## La2Au [#62]
r2SCAN+rVV10 results
centre of the filled Au d states: -5.01 eV

## Pd5Au2Hg [I4/mmm]
PBE results
centre of the filled Au d states: -3.50 eV